DFT results

compound & symmetry & case & method & remark & result \\
\hline
α-cristobalite SiO$_{2}$(101) surface with 4.9 single silanol groups per nm² & - & band of the bend of CH bonded to two C and Hf (mixed with the Si-O stretch of OH bonded to Si; the 4th highest in wavenumber of 5 such; 5 modes per cell) at the reacting site after the step O-Hf(C5H5)2Cl* + H2O → O-Hf(C5H5)2(OH)* + HCl (earlier: HfCp2Cl2 binds at O-H and loses Cl as HCl), 1.6 nm² cell & DFT-PBEsol & not checked against measurements; another conformer than in r2SCAN+rVV10; the product may have lower forms; rough, from few k-points & I$_{IR}$ per cell (in-plane, x + y) 240 km/mol \\
aqueous conversion of [Ga(C5H7NO4)(H2O)3]⁺ (octahedral, singlet, ligand bound by 1 amine N and 2 carboxyl O) to [Ga(C5H8NO4)(OH)(H2O)3]⁺ (octahedral, singlet, ligand bound by 1 amine N and 1 carboxyl O, protonated at carboxyl O) & - & balanced by liquid water; ligand, in any protonation state: L-glutamate & ωB97M-V/SMD//B3LYP-D4 with no outer waters & not checked against measurements & standard Gibbs energy change at 25 °C 6.7 kJ mol⁻¹ \\
bare TiN (100) substrate & - & surface Ti atom (bonded to 5 N, and to Cl of the adsorbate; 0.1 Å below the adsorbate-free surface's top heavy atom; one of 2 alike) beside intact adsorbed HfCp2Cl2, coverage 0.86 per nm² & RPBE ΔSCF on r²SCAN+rVV10 geometries & its lab check passed, but had no case like this & ΔBE(Ti 2p3/2) vs. the substrate peak 0.12 eV \\
wurtzite GaN & P6$_{3}$mc & N$_\text{Ga}$, charge +3, Cs symmetry, local vibrational mode: the 2nd highest of 6 & DFT-r2SCAN & - & harmonic wavenumber shift Δν for ¹⁵N-for-¹⁴N substitution at the defect's nitrogen atom -20.9 1/cm; Δω$_{harm}$ (¹⁴N → ¹⁵N, one N at 1.31 Å from the defect N) -5.1 1/cm \\
monoclinic HfO$_{2}$ & - & N$_\text{O}$-V$_\text{O}$ pair, on the O site with 3 Hf neighbours at a mean 2.08 Å and the O site with 3 Hf neighbours at a mean 2.08 Å, net spin 1 μB at charge +2 and 0 μB at charge +1, in a metastable form at charge +1 & HISS & one charge is never the lowest (negative U); the host also self-traps holes; such values missed their lab check & vertical PL energy, valence band hole captured by the defect at q = +1 1.22 eV; vertical optical transition energy for hole ionization at q = +2 3.83 eV \\
InGaZnO$_{4}$ (amorphous, low density, 5.24 g/cm³) & - & O vacancy holding one H (charge 0; as H on metal; the missing O was bonded to 2 Ga and 2 Zn; nearest metals Ga at 1.7 Å, Zn at 2.5 Å, Ga at 2.9 Å, In at 3.3 Å and Zn at 3.5 Å) & DFT-HSE06 & not checked against measurements; a learned potential made the glass & ΔE vs. the mean of the q+1 and q−1 charge states (state q never stable if ΔE > 0) 0.51 eV \\
aqueous cleavage of the Si-O bond of Si(CH$_{2}$CH$_{2}$CF$_{3}$)(OH)$_{2}$-OSiH$_{3}$ (a cluster model of a low-k film or a silane's monolayer) by HF & - & 3 further explicit waters, etchant at 1 mol/L, associative path & ωB97M-V/C-PCM//B3LYP-D4 & this method missed its lab check & Gibbs free energy barrier at 25 °C (largest rise from the reactants or any preceding minimum) 71.2 kJ mol⁻¹; log10 of the Eyring rate constant per bond (s⁻¹) at 25 °C and 1 M etchant 0.3 \\
SiO$_{2}$/GaN(1$\bar{1}$00) stack & - & Ga atom (bonded to 1 O at 1.84 Å and 2 N at 1.85 Å; 2.0 Å from the defect's centre; 1.1 Å into the GaN from the interface) at an N vacancy (charge +3; 0.6 Å into the GaN from the interface) in a stack & r²SCAN ΔSCF on HSE06 geometries & atoms' shifts narrowly missed their lab check; one small model of the interface; includes a wider rearrangement of the stack; atoms move off their sites; not converged with the cell's size & Ga 2p BE shift vs. the same atom without the defect 1.88 eV \\
tetragonal intermetallic Al$_{3}$Ti & I4/mmm & freestanding 0.91 nm thick membrane with (112) surface orientation, made, D022 structure, 4 atomic layers, 300 K, current along [11-1] & DFT-r2SCAN & not checked against measurements; magnetic here, unlike the bulk, perhaps spuriously; functionals differ widely on its moments & ballistic electrical conductance per unit transverse length 4.38 G₀/nm; conductance per unit cross-section in the ballistic limit 0.371 ×10¹⁵ S/m²; ballistic conductance per unit area relative to bulk 0.719; σ/σ$_{bulk}$ in the constant relaxation time approximation with τ = τ$_{bulk}$ 0.464; majority-spin fraction of the ballistic conductance 45 % \\
amorphous mixed oxide of indium, gallium and zinc in the atomic proportions 2:1:1 & - & O atom (neighbours In at 2.08 Å (which has 5 O), In at 2.10 Å (4 O), In at 2.27 Å (4 O), In at 2.30 Å (5 O); 2.69 Å from the defect) at an O vacancy (charge 0; the missing O was bonded to 3 In and 1 Zn; nearest metals Zn at 1.5 Å, In at 2.1 Å, In at 2.1 Å, In at 2.6 Å and In at 3.5 Å), 1 eV broadening, energy scale calibrated to ZnO's measured peak & LAK with a full core hole on r²SCAN geometries & not checked against measurements; a learned potential made the glass; it may ionize in a larger cell & O K-edge XAS peak cross-section (1st of 5 peaks) 0.95 Mb; O K-edge absorption cross section at the 2nd of 5 peaks 0.67 Mb; O K-edge NEXAFS cross section at the 3rd of 5 maxima 0.41 Mb; absolute height of the 4th of 5 oxygen K-edge XAS peaks 0.37 Mb; absolute height of the 5th of 5 oxygen K-edge XAS peaks 0.40 Mb \\
AlN(0001), with three F for every four top Al atoms & - & C atom (bonded to H and 2 C; C-C 1.41 Å; one of 4 alike) of intact adsorbed aniline, coverage 1.00 per nm² & r²SCAN+rVV10 & the slab has an unscreened polarization field; a bond of the surface opens & internuclear distance of the carbon-hydrogen bond 1.09 Å; z coordinate relative to the highest non-hydrogen atom of the slab without adsorbate 0.6 Å \\
wurtzite CdSe & - & K$_\text{Cd}$, with chemical potentials relative to the elements of 0 eV for K and 0 eV for Cd & r²SCAN+rVV10 with HSE06 band edges & not converged with the cell's size; not checked against measurements & charge-state +1 formation energy (E$_{F}$ at the VB maximum) 0.92 eV; charge-state -1 formation energy (E$_{F}$ at the VB maximum) 1.37 eV; formation energy with the Fermi level at midgap 0.58 eV \\